Computed values

| Crystal | Symmetry | experimental value | Method | Result |
|---|---|---|---|---|
| ZnGeN2(100) grown on hexagonal GaN(10-10) | - | the interface of GaN with ZnGeN2: valence band offset = 1.55 eV (ZnGeN2's edge is the higher, film, average of Zn 3d and Ge 3d results, XPS) | r2SCAN+rVV10 with HSE06 band edges | valence band lineup (ZnGeN2 measured from GaN) -0.0840 eV; conduction band lineup (ZnGeN2 measured from GaN) -0.0191 eV |
| Bi1 Hf2 O8 Sc1 | #3 | - | GGA-PBEsol | volume per atom 12.3 A^3/atom |